{"formula": "Ni6Au2Sn4BiSb", "sg": "No. 1", "xc": "GAM", "remark": "doubtful: it includes the strain energy of another functional's geometry", "alloy formation enthalpy from the Cm parent compounds Ni3AuSn2Sb and Ni3AuSn2Bi [meV/atom]": 1.156}